Calculated properties

At the HSE06 level, Ba5Zn2(BO3)4F2 (C2/c) shows a computed band gap of 5.49 eV.